1. GaAl4P5 (Cm), neutral P vacancy (site 2 of 5), 30-atom cell, from the pure elements: PBE+D3(BJ) (remark: doubtful: it includes the strain energy of another functional's geometry) defect formation energy 3.8 eV
2. GaInSb2 (P3m1), (11-20) surface, 4.4 Å film: PBE ionization energy 5.1 eV
3. Si3Ge2Sn (P3m1), (11-20) surface, 4.0 Å film, hydrogen-capped: LDA computed energy band gap 2.1 eV
4. vanadium tin sulfide VSnS4 (C2/m): r²SCAN+rVV10 ΔH_f -0.8 eV per atom
5. magnesium zinc oxide Mg2ZnO3 (P-3m1), (10-10) face, film 7.8 angstroms in thickness: PBE+D3(BJ) electron affinity (EA) 3.9 eV
6. CoNiSi4 (P4/mmm), (101) surface, 12.4 Å film: LDA density of states within about 0.2 eV of the Fermi energy 0.280 states/eV per atom
7. BiSbSeTe2 (C2/m), sheet, 1 layer: PBE+D3 electron affinity (EA) 4.4 eV
8. ZrHfS2Te2 (P3m1), neutral hafnium vacancy defect, periodic cell with 24 atoms: r²SCAN+D3(BJ) density of states within about 0.4 eV of the Fermi energy 0.177 states/eV per atom
9. hafnium tantalum silicide HfTa2Si6 (C222): PBEsol density of states within about 0.4 eV of the Fermi energy 0.242 states/eV per atom
10. GeSi4 (R-3m), Mg substituting for Si (site 4 of 4), 4.17% Mg: PBEsol a-axis length 3.906 Å, cell parameter along the c axis 47.52 Å, mean dopant–neighbour distance over the 4 closest atoms 2.552 Å, change in cell volume per atom 1.903 %
11. barium zirconium titanium oxide Ba2ZrTiO6 (Fm-3m), titanium-site iron, 1-in-4 replacement: PBEsol (remark: doubtful: the moment doesn't fit the electron count, so bands are partly filled on this k-mesh) net μ_spin per cell 3.482 μ_B, maximum spin magnetic moment on a single atom 2.912 μ_B
12. FeSi-type ruthenium monosilicide(001) (P2_13), film 7.0 angstroms in thickness: PBE electron work function 4.7 eV
13. wurtzite SiGe (P6_3mc), neutral argon in an interstitial position, 36-atom supercell, Si-rich conditions: PBEsol defect formation energy 3.9 eV
14. lanthanum copper germanide LaCu2Ge2 (I4/mmm), (100) face, film 8.5 angstroms in thickness: r²SCAN (remark: doubtful: it includes the strain energy of another functional's geometry) surface energy per unit area 1.4 J/m^2
15. L10 FeNi(101), film 12.3 angstroms in thickness: LDA (remark: doubtful: it includes the strain energy of another functional's geometry) surface energy per unit area 2.9 J/m^2
16. Fe4Li4P2SbAs (I4mm): PBE computed energy band gap 0.0 eV
17. In2NP (P3m1), (11-20) surface, 3.9 Å film: PBE avg. NN distance r_NN 2.177 Å, slab thickness d between the centres of the outermost atoms 3.027 Å, shortest interatomic distance 2.068 Å
18. NaLiSrGeS4 (I-4): PET-OMAD-S (machine-learned potential) Debye temperature from elastic wave velocities 246.8 K
19. Zn2Mg2SSeTe2 (Pm): PBEsol density ρ 4.312 g/cc, avg. NN distance r_NN 2.491 Å, a-axis length 6.943 Å, b lattice parameter 4.155 Å, cell parameter along the c axis 7.283 Å, lattice angle β of the conventional cell 90.36 deg
20. indium aluminum gallium nitride In2AlGaN4 (Pm), neutral indium-on-gallium antisite defect, periodic cell with 32 atoms: HSE06@PBE computed largest spacing between adjacent energy levels near the Fermi level 2.075 eV, computed HOMO-LUMO gap 2.075 eV
21. In5P2AsSb2(010) (Cm), film 4.4 angstroms in thickness: r²SCAN electron affinity (EA) 3.5 eV
22. orthorhombic palladium monogermanide(010), film 8.9 angstroms in thickness: PBE density of states within about 0.4 eV of the Fermi energy 0.435 states/eV per atom
23. indium gallium aluminum oxide InGaAl2O6 (Cm): PBE computed energy band gap 2.8 eV
24. cadmium zinc sulfide CdZnS2 (P3m1): Stillinger-Weber (force field) cell volume per atom 22 Å3/atom